Computed values

| compound | system | method | remark | result |
|---|---|---|---|---|
| α-cristobalite SiO2(101) with 4.9 single silanols per nm² | etch step (*O)3Si(OH) + HF(g) + H2O(g) → (*O)3SiF + H2O(g) + H2O(g) (HF replacing OH, with H2O as the proton's relay), 1.63 nm² cell | ωB97M-V//r²SCAN+rVV10 with a CCSD(T) cluster correction | not checked against measurements | joint adsorption energy of both molecules prior to reaction, with negative values for bound states -1.20 eV; net reaction energy including product desorption, relative to the separated reactants -0.23 eV; energy of reaction from the isolated reactants to the adsorbed products, without desorption -1.38 eV; total desorption energy of both gaseous products 1.15 eV |
| β-Si3N4(0001) with 6.0 NH2 and 6.0 NH per nm² | etch step (*N)2(*NH)SiCl + HF(g) + H2O(g) → (*N)2(*NH)SiF + HCl(g) + H2O(g) (HF replacing Cl, with H2O as the proton's relay), 1.50 nm² cell | rev-vdW-DF2//r²SCAN+rVV10 | not checked against measurements | simultaneous adsorption energy of both reactant molecules (below zero when bound) -1.33 eV |